Computed values

dissociation of NbCl5(CO)⁻ into NbCl4(CO)⁻ and Cl in the gas phase by ωB97M-V//ωB97X-D3(BJ) (remark: not checked against measurements) → 0 K dissociation energy 3.11 eV
Si–Ge oxidation by H2O2(aq) in SiGe modeled as the SiH2(OH)-Ge(SiH3)3 cluster, with 3 more explicit water molecules and 1 mol dm⁻³ etchant, oxidation in more than one step, not the most favourable route found by PBE0-D3(BJ)/SMD//B3LYP-D4 (remark: this method missed its lab check; ωB97M-V's barriers for Ge and SiGe are far above those from measured etch rates) → ΔG‡ at 25 °C (maximum rise in G from the reactants or any prior minimum) 77.9 kJ/mol
the reaction TiH(NH)* → Ti(NH)* + H* on N/Ti-terminated TiN(100) by harmonic transition-state theory on r2SCAN+rVV10//rev-vdW-DF2 (remark: the same calculation in rev-vdW-DF2 missed its lab check on barriers) → log₁₀ of the forward rate constant kf (s⁻¹) at 200 °C -3.3, log₁₀ of the forward rate constant kf (s⁻¹) at 300 °C -0.3, log₁₀ of the forward rate constant kf (s⁻¹) at 400 °C 1.7, common logarithm of the rate constant of the back reaction in s⁻¹ per site, at 300 °C and unit coverages 9.9
amorphous In-Ga-Zn oxide (In:Ga:Zn = 3:1:2), H atom (of a hydroxyl; nearest O at 0.977 and 2.04 Å; its O has In at 2.14 Å (which has 6 O), In at 2.31 Å (6 O), In at 2.46 Å (6 O)) at interstitial H (charge +1; as a hydroxyl; nearest metals In at 2.6 Å, In at 2.7 Å, In at 2.8 Å, Ga at 2.8 Å and In at 2.9 Å) by HSE06 on r2SCAN geometries (remark: such values missed their lab check, which had only other elements; a learned potential made the glass) → quadrupolar coupling C_Q(²H) 0.262 MHz, ηQ 0.02
amorphous In-Ga-Zn-O (In:Ga:Zn = 5:1:6), O atom (bonded to 3 In and 1 Zn; 3.33 Å from the defect) at an O vacancy (charge 0; the missing O was bonded to 1 In, 1 Ga and 1 Zn; nearest metals Zn at 1.5 Å, Ga at 1.7 Å, In at 2.7 Å, Zn at 3.2 Å and Zn at 3.4 Å) by r2SCAN (remark: not checked against measurements; a learned potential made the glass; it may ionize in a larger cell; with the core hole its sign may differ) → initial-state chemical shift of the O 1s binding energy from its mean in the defect-free film -0.17 eV, O 1s binding energy shift without final-state effects, relative to the same atom in the absence of the defect -0.24 eV
the gas-phase oxygen transfer MoO2I2 + CO → MoOI2 + CO2 by PW6B95-D3(BJ) on a saddle from the learned potential OrbMol-v2 (remark: not checked against measurements; DFT didn't confirm this saddle) → transition-state electronic energy relative to the separated reactants (triplet path) 229.0 kJ/mol
α-cristobalite SiO2(101) with 4.9 single silanols per nm², etch step (*O)3SiF + HCl(g) + H2O(g) → (*O)2SiClF + *OH + H2O(g) (HCl breaking the Si-O back bond, with H2O as the proton's relay), 1.63 nm² cell by RPBE//r2SCAN+rVV10 (remark: not checked against measurements) → pre-reaction coadsorption energy of the two molecules (negative values indicate binding) -0.38 eV, E_rxn (non-interacting products minus non-interacting reactants) 1.19 eV, ΔE_rxn (separated reactants → separated products, best site found) 0.49 eV, energy of the adsorbed products relative to the separated reactants 1.01 eV
the gas-phase dissociative electron attachment e⁻ + SeO2Br → SeOBr + O⁻ by PBE0-D3(BJ)//ωB97X-D3(BJ) (remark: not checked against measurements) → Eth (thermochemical, 0 K) 1.07 eV
layered hexagonal (held flat) Al0.75Sc0.25N with Zn on 4.17% of the cation sites and O on 4.17% of the anion sites, stress-free, one quasi-random Al34Sc12Zn2N46O2 cell by r2SCAN (remark: not checked against measurements) → energy relative to the wurtzite phase 140.8 meV per formula unit
orthorhombic TiSi2 (space group Fddd, #70), C54 phase, b < a < c, uniaxial tension along [010], all other stress components relaxed by r2SCAN → ΔV/V0 at 1% tensile strain 0.8 %, ΔV/V0 at 2.5% tensile strain 1.9 %, ΔV/V0 at 5% tensile strain 3.9 %, ΔV/V0 at 7.5% tensile strain 6.0 %, ΔV/V0 at 10% tensile strain 8.0 %, ΔV/V0 at 12.5% tensile strain 10.1 %
gaseous AlCpMe2⁺, doublet, cation of: (cyclopentadienyl)dimethylaluminium by ωB97X-D3(BJ) → vibrational zero-point energy 4.240 eV
low-density amorphous InGaZnO4 (4.75 g/cm³), O atom (bonded to 2 Ga and 1 Zn at 1.83 to 1.94 Å), pristine structure from quench run 7 by HSE06 on r2SCAN geometries (remark: such values missed their lab check; a learned potential made the glass) → C_Q(¹⁷O) 5.86 MHz
slab of Si(111) whose top-layer atoms are each capped with one H, etch step (*Si)3Si• + CHF3(g) → (*Si)3SiF + CHF2(g) (the dangling bond taking F from CHF3), 1.15 nm² supercell by transition-state theory on HSE06-D3(BJ)//r2SCAN+rVV10 with a CCSD(T) cluster correction (remark: this method missed its lab check on barriers; semilocal DFT tends to lower or remove radicals' barriers) → log₁₀ of the barrier-crossing rate (s⁻¹ per free site) from the gas phase at 25 °C and 1 Torr -23.5, log₁₀ of the barrier-crossing rate (s⁻¹ per free site) from the gas phase at 250 °C and 1 Torr -12.1, log₁₀ of the barrier-crossing rate (s⁻¹ per free site) from the gas phase at 600 °C and 1 Torr -5.7, log10 of the forward rate constant (s⁻¹) at 25 °C, starting from the adsorbed reactant -14.9
Ru(0001) with adsorbed CH3C(O)O by rev-vdW-DF2 → Bader net charge Q_ads -0.56 e, ΔΦ (after minus before adsorption) at one adsorbate per 1.02 nm² -0.63 eV, highest harmonic vibrational frequency of the adsorbate 3073 1/cm
SiMe3(OMe) adsorbed on bare β-Mo2N(001), coverage 0.69 per nm², intact by rev-vdW-DF2 (remark: the same calculation in r2SCAN+rVV10 missed its lab check; the surface is metastable, as it has a lower form) → ΔE_ads (negative means binding) -1.09 eV
gas-phase oxidative addition CoCp(CO) + NH3 → CoH(NH2)Cp(CO) by CCSD(T)//ωB97X-D3(BJ) (remark: the same calculation in ωB97M-V missed its lab check on transition metals' reaction enthalpies; a large T1 diagnostic) → reaction enthalpy ΔHr (298 K) 7.3 kJ/mol